DFT results

With r2SCAN+rVV10, we obtain for C10H12N8S2Zn in C2/c an energy separation between the two highest valence bands of 0.00 eV.
Calculations on Ba2Au3Ga4Ge in P-4m2, no. 115 with r2SCAN yield an electronic density of states at the Fermi level N(E_F) of 0.50 per eV per atom.
Calculations on Gd3SbO7 in Cmcm, no. 63 with r2SCAN yield a mean Gd Bader volume of 14.5 Å³, a mean Sb Bader volume of 9.0 Å³ and a mean O Bader volume of 14.0 Å³.
With HSE06, we obtain for SrHg2F8 in I422, no. 97 a theoretical band gap of 2.35 eV.